When AlCuGa2La (I-4m2, No. 119) is calculated with r2SCAN meta-GGA, the plasma frequency ωp is 4.23 eV, the root-mean-square Fermi velocity is 6.89 ×10⁵ m/s, the bulk resistivity × electron mean free path is 20.4 ×10⁻¹⁶ Ω m², the ħω_p,min is 3.34 eV, the maximum Drude plasma frequency is 4.61 eV and the resistivity × MFP along the best axis is 18.7 ×10⁻¹⁶ Ω m².

When PdRhYZn (F-43m, No. 216) is calculated with r2SCAN meta-GGA, the plasma frequency ωp is 4.41 eV, the root-mean-square Fermi velocity is 4.59 ×10⁵ m/s and the bulk resistivity × electron mean free path is 13.7 ×10⁻¹⁶ Ω m².

We ran r2SCAN meta-GGA on BaMg9Y2 (R-3m, No. 166) and found that its plasma frequency ωp is 3.20 eV, its root-mean-square Fermi velocity is 3.73 ×10⁵ m/s, its bulk resistivity × electron mean free path is 19.6 ×10⁻¹⁶ Ω m², its ħω_p,min is 3.13 eV, its maximum Drude plasma frequency is 3.34 eV and its resistivity × MFP along the best axis is 19.2 ×10⁻¹⁶ Ω m².

When ytterbium dodecaboride (YbB12) (Fm-3m, No. 225) is calculated with r2SCAN meta-GGA, the plasma frequency ωp is 1.46 eV, the root-mean-square Fermi velocity is 1.51 ×10⁵ m/s and the bulk resistivity × electron mean free path is 50.0 ×10⁻¹⁶ Ω m².

When La3Ag4Sn2 (C2/m) is calculated with r2SCAN meta-GGA, the plasma frequency ωp is 2.23 eV, the root-mean-square Fermi velocity is 4.27 ×10⁵ m/s, the bulk resistivity × electron mean free path is 45.2 ×10⁻¹⁶ Ω m², the ħω_p,min is 1.37 eV, the maximum Drude plasma frequency is 2.80 eV and the resistivity × MFP along the best axis is 30.1 ×10⁻¹⁶ Ω m².

We ran r2SCAN meta-GGA on CrFe5Pt6 (Cmmm, No. 65) and found that its plasma frequency ωp is 4.72 eV, its root-mean-square Fermi velocity is 4.41 ×10⁵ m/s, its bulk resistivity × electron mean free path is 12.9 ×10⁻¹⁶ Ω m², its ħω_p,min is 4.39 eV, its maximum Drude plasma frequency is 4.97 eV and its resistivity × MFP along the best axis is 11.1 ×10⁻¹⁶ Ω m².

We ran r2SCAN meta-GGA on AgLa2Pd3Si4 (P-4m2, No. 115) and found that its plasma frequency ωp is 4.78 eV, its root-mean-square Fermi velocity is 6.59 ×10⁵ m/s, its bulk resistivity × electron mean free path is 14.4 ×10⁻¹⁶ Ω m², its ħω_p,min is 3.69 eV, its maximum Drude plasma frequency is 5.23 eV and its resistivity × MFP along the best axis is 12.0 ×10⁻¹⁶ Ω m².

When NbPt6Rh5 (Immm, No. 71) is calculated with r2SCAN meta-GGA, the plasma frequency ωp is 4.24 eV, the root-mean-square Fermi velocity is 2.88 ×10⁵ m/s, the bulk resistivity × electron mean free path is 8.73 ×10⁻¹⁶ Ω m², the ħω_p,min is 3.96 eV, the maximum Drude plasma frequency is 4.65 eV and the resistivity × MFP along the best axis is 7.24 ×10⁻¹⁶ Ω m².

We ran r2SCAN meta-GGA on PtSc2Zn (P4/mmm, No. 123) and found that its plasma frequency ωp is 5.01 eV, its root-mean-square Fermi velocity is 5.70 ×10⁵ m/s, its bulk resistivity × electron mean free path is 11.7 ×10⁻¹⁶ Ω m², its ħω_p,min is 4.17 eV, its maximum Drude plasma frequency is 5.38 eV and its resistivity × MFP along the best axis is 10.4 ×10⁻¹⁶ Ω m².

When AgAsSe2 (P4mm, No. 99) is calculated with r2SCAN meta-GGA, the plasma frequency ωp is 0.77 eV, the root-mean-square Fermi velocity is 4.24 ×10⁵ m/s, the bulk resistivity × electron mean free path is 411 ×10⁻¹⁶ Ω m², the ħω_p,min is 0.26 eV, the maximum Drude plasma frequency is 0.92 eV and the resistivity × MFP along the best axis is 289 ×10⁻¹⁶ Ω m².

When Ni9RhV2 (P4/mmm, No. 123) is calculated with r2SCAN meta-GGA, the plasma frequency ωp is 2.18 eV, the root-mean-square Fermi velocity is 1.77 ×10⁵ m/s, the bulk resistivity × electron mean free path is 20.4 ×10⁻¹⁶ Ω m², the ħω_p,min is 1.35 eV, the maximum Drude plasma frequency is 2.50 eV and the resistivity × MFP along the best axis is 15.5 ×10⁻¹⁶ Ω m².

We ran r2SCAN meta-GGA on MgNiP (P4/nmm) and found that its plasma frequency ωp is 4.11 eV, its root-mean-square Fermi velocity is 4.31 ×10⁵ m/s, its bulk resistivity × electron mean free path is 13.1 ×10⁻¹⁶ Ω m², its ħω_p,min is 3.53 eV, its maximum Drude plasma frequency is 4.38 eV and its resistivity × MFP along the best axis is 11.7 ×10⁻¹⁶ Ω m².

When AlAuMn (P6_3/mmc, No. 194) is calculated with r2SCAN meta-GGA, the plasma frequency ωp is 3.72 eV, the root-mean-square Fermi velocity is 5.72 ×10⁵ m/s, the bulk resistivity × electron mean free path is 21.7 ×10⁻¹⁶ Ω m², the ħω_p,min is 3.25 eV, the maximum Drude plasma frequency is 4.52 eV and the resistivity × MFP along the best axis is 15.4 ×10⁻¹⁶ Ω m².

When AlPtSrZn (R3m, No. 160) is calculated with r2SCAN meta-GGA, the plasma frequency ωp is 5.16 eV, the root-mean-square Fermi velocity is 8.08 ×10⁵ m/s, the bulk resistivity × electron mean free path is 16.0 ×10⁻¹⁶ Ω m², the ħω_p,min is 2.62 eV, the maximum Drude plasma frequency is 6.04 eV and the resistivity × MFP along the best axis is 12.1 ×10⁻¹⁶ Ω m².

When Sr2Pd6AuSb (C2/m) is calculated with r2SCAN meta-GGA, the plasma frequency ωp is 3.20 eV, the root-mean-square Fermi velocity is 4.91 ×10⁵ m/s, the bulk resistivity × electron mean free path is 24.5 ×10⁻¹⁶ Ω m², the ħω_p,min is 2.74 eV, the maximum Drude plasma frequency is 3.63 eV and the resistivity × MFP along the best axis is 20.3 ×10⁻¹⁶ Ω m².

We ran r2SCAN meta-GGA on Au9Hf (C2/m, No. 12) and found that its plasma frequency ωp is 4.68 eV, its root-mean-square Fermi velocity is 6.63 ×10⁵ m/s, its bulk resistivity × electron mean free path is 16.1 ×10⁻¹⁶ Ω m², its ħω_p,min is 4.23 eV, its maximum Drude plasma frequency is 5.08 eV and its resistivity × MFP along the best axis is 14.8 ×10⁻¹⁶ Ω m².

When Ti2MoSn (Cmcm) is calculated with r2SCAN meta-GGA, the plasma frequency ωp is 2.01 eV, the root-mean-square Fermi velocity is 2.87 ×10⁵ m/s, the bulk resistivity × electron mean free path is 36.7 ×10⁻¹⁶ Ω m², the ħω_p,min is 1.79 eV, the maximum Drude plasma frequency is 2.20 eV and the resistivity × MFP along the best axis is 31.1 ×10⁻¹⁶ Ω m².

When Co2RhPt3 (Cmmm) is calculated with r2SCAN meta-GGA, the plasma frequency ωp is 5.16 eV, the root-mean-square Fermi velocity is 4.65 ×10⁵ m/s, the bulk resistivity × electron mean free path is 10.3 ×10⁻¹⁶ Ω m², the ħω_p,min is 4.54 eV, the maximum Drude plasma frequency is 5.65 eV and the resistivity × MFP along the best axis is 9.11 ×10⁻¹⁶ Ω m².

We ran r2SCAN meta-GGA on Pd3Sr (R-3m, No. 166) and found that its plasma frequency ωp is 2.75 eV, its root-mean-square Fermi velocity is 2.46 ×10⁵ m/s, its bulk resistivity × electron mean free path is 19.9 ×10⁻¹⁶ Ω m², its ħω_p,min is 2.11 eV, its maximum Drude plasma frequency is 3.02 eV and its resistivity × MFP along the best axis is 16.3 ×10⁻¹⁶ Ω m².

We ran r2SCAN meta-GGA on Ba3In2Sn9 (Immm, No. 71) and found that its plasma frequency ωp is 3.55 eV, its root-mean-square Fermi velocity is 6.28 ×10⁵ m/s, its bulk resistivity × electron mean free path is 27.0 ×10⁻¹⁶ Ω m², its ħω_p,min is 2.64 eV, its maximum Drude plasma frequency is 4.52 eV and its resistivity × MFP along the best axis is 17.5 ×10⁻¹⁶ Ω m².

When La3PdZn2 (P4/mmm, No. 123) is calculated with r2SCAN meta-GGA, the plasma frequency ωp is 3.80 eV, the root-mean-square Fermi velocity is 4.36 ×10⁵ m/s, the bulk resistivity × electron mean free path is 16.2 ×10⁻¹⁶ Ω m², the ħω_p,min is 2.77 eV, the maximum Drude plasma frequency is 4.22 eV and the resistivity × MFP along the best axis is 13.6 ×10⁻¹⁶ Ω m².

When WFe2Ni2 (C2/m) is calculated with r2SCAN meta-GGA, the plasma frequency ωp is 3.12 eV, the root-mean-square Fermi velocity is 2.89 ×10⁵ m/s, the bulk resistivity × electron mean free path is 16.5 ×10⁻¹⁶ Ω m², the ħω_p,min is 2.65 eV, the maximum Drude plasma frequency is 3.80 eV and the resistivity × MFP along the best axis is 11.0 ×10⁻¹⁶ Ω m².

We ran r2SCAN+rVV10 on La4BiPSe2 (P2/m) and found that its plasma frequency ωp is 3.40 eV, its root-mean-square Fermi velocity is 5.48 ×10⁵ m/s, its bulk resistivity × electron mean free path is 24.3 ×10⁻¹⁶ Ω m², its ħω_p,min is 3.14 eV, its maximum Drude plasma frequency is 3.66 eV and its resistivity × MFP along the best axis is 21.6 ×10⁻¹⁶ Ω m².

We ran r2SCAN meta-GGA on full-Heusler HfInRh2 and found that its plasma frequency ωp is 4.64 eV, its root-mean-square Fermi velocity is 4.63 ×10⁵ m/s, its bulk resistivity × electron mean free path is 11.4 ×10⁻¹⁶ Ω m² and its spin polarisation of the current is 25 %.

We ran r2SCAN+rVV10 on RbPbBi (Imm2) and found that its plasma frequency ωp is 3.96 eV, its root-mean-square Fermi velocity is 10.6 ×10⁵ m/s, its bulk resistivity × electron mean free path is 33.5 ×10⁻¹⁶ Ω m², its ħω_p,min is 0.41 eV, its maximum Drude plasma frequency is 4.86 eV and its resistivity × MFP along the best axis is 22.2 ×10⁻¹⁶ Ω m².

We ran r2SCAN meta-GGA on NbTi2V (F-43m, No. 216) and found that its plasma frequency ωp is 3.82 eV, its root-mean-square Fermi velocity is 3.52 ×10⁵ m/s, its bulk resistivity × electron mean free path is 12.5 ×10⁻¹⁶ Ω m² and its spin polarisation of the current is 42 %.

We ran r2SCAN meta-GGA on Co2GaMo (P4/mmm, No. 123) and found that its plasma frequency ωp is 4.61 eV, its root-mean-square Fermi velocity is 5.63 ×10⁵ m/s, its bulk resistivity × electron mean free path is 13.9 ×10⁻¹⁶ Ω m², its ħω_p,min is 3.95 eV, its maximum Drude plasma frequency is 4.91 eV and its resistivity × MFP along the best axis is 12.5 ×10⁻¹⁶ Ω m².

We ran r2SCAN meta-GGA on As3Sc2Zr (Pnma, No. 62) and found that its plasma frequency ωp is 3.77 eV, its root-mean-square Fermi velocity is 6.42 ×10⁵ m/s, its bulk resistivity × electron mean free path is 22.9 ×10⁻¹⁶ Ω m², its ħω_p,min is 3.52 eV, its maximum Drude plasma frequency is 4.11 eV and its resistivity × MFP along the best axis is 19.4 ×10⁻¹⁶ Ω m².

We ran r2SCAN+rVV10 on As2FeLa6 (P-62m, No. 189) and found that its plasma frequency ωp is 1.78 eV, its root-mean-square Fermi velocity is 1.88 ×10⁵ m/s, its bulk resistivity × electron mean free path is 31.4 ×10⁻¹⁶ Ω m², its ħω_p,min is 1.66 eV, its maximum Drude plasma frequency is 2.01 eV and its resistivity × MFP along the best axis is 24.8 ×10⁻¹⁶ Ω m².

When Pt2Cu3Ga (C2/c) is calculated with r2SCAN meta-GGA, the plasma frequency ωp is 5.68 eV, the root-mean-square Fermi velocity is 7.94 ×10⁵ m/s, the bulk resistivity × electron mean free path is 12.5 ×10⁻¹⁶ Ω m², the ħω_p,min is 4.68 eV, the maximum Drude plasma frequency is 6.13 eV and the resistivity × MFP along the best axis is 10.8 ×10⁻¹⁶ Ω m².

We ran r2SCAN meta-GGA on Sc8Co2Ag (Imm2) and found that its plasma frequency ωp is 1.49 eV, its root-mean-square Fermi velocity is 1.74 ×10⁵ m/s, its bulk resistivity × electron mean free path is 41.3 ×10⁻¹⁶ Ω m², its ħω_p,min is 0.86 eV, its maximum Drude plasma frequency is 2.23 eV and its resistivity × MFP along the best axis is 19.4 ×10⁻¹⁶ Ω m².

We ran r2SCAN meta-GGA on Au2CuLa (C2/c, No. 15) and found that its plasma frequency ωp is 3.53 eV, its root-mean-square Fermi velocity is 4.13 ×10⁵ m/s, its bulk resistivity × electron mean free path is 17.9 ×10⁻¹⁶ Ω m², its ħω_p,min is 3.04 eV, its maximum Drude plasma frequency is 4.12 eV and its resistivity × MFP along the best axis is 13.7 ×10⁻¹⁶ Ω m².